PBEsol run on tetragonal intermetallic MgLaZn₂Ga [I4̄m2] finished: enthalpy of formation = -0.37 eV per atom
PET-OMat-S (machine-learned potential) run on Ni2CuSi [I4/mmm] finished: enthalpy of formation = -0.35 eV per atom
PET-MAD-S 1.6 (machine-learned potential) run on Rb2AuF [Cmcm] (remark: without LO-TO splitting) finished: ω_max(Γ) = 242 cm⁻¹
AM05 run on half-Heusler TiPtGe [F-43m] finished: calculated smallest valence-to-conduction band gap at the same k-point = 1.798 eV
r2SCAN+SOC run on tetragonal intermetallic Pt₂CuIn [I4/mmm] finished: D(E) averaged from about 0.2 eV below to about 0.2 eV above EF = 0.277 states/eV per atom, average Fermi velocity = 9.427 10⁵ m/s
r2SCAN+rVV10 run on trigonal Al₆P₂AsSb₃ [P3m1], in the unit cell of Ga₆P₂AsSb₃ finished: calculated energy gap = 0.55 eV
r2SCAN run on orthorhombic gallium aluminum nitride (GaAl₂N₃) [Immm], uniaxially strained by -1.6% along [010] finished: lowest ω_opt(Γ) (< 0 if imaginary) = 184.5 cm⁻¹, average lattice thermal conductivity at room temperature = 29.31 W/mK, lattice thermal conductivity (κxx + κyy + κzz)/3 at room temperature with one isotope per element = 29.56 W/mK
SevenNet-0+D3(BJ) (machine-learned potential) run on orthorhombic Li₂CdSiSe₂Te₂ [Fmm2] finished: enthalpy of formation = -0.65 eV per atom
SG4 run on rhombohedral gold copper fluoride (AuCuF₆) [R3̄] finished: enthalpy of formation = -1.10 eV per atom
ωB97X run on trigonal ordered PbZnS₁.₅Se₀.₅ [P3m1] finished: calculated smallest valence-to-conduction band gap at the same k-point = 6.103 eV
SevenNet-l3i5 (machine-learned potential) run on monoclinic ordered AgInSe₁.₅Te₀.₅ [C2] finished: enthalpy of formation = -0.39 eV per atom
LDA run on trigonal Ga₆N₅As [P31m] finished: enthalpy of formation = -0.58 eV per atom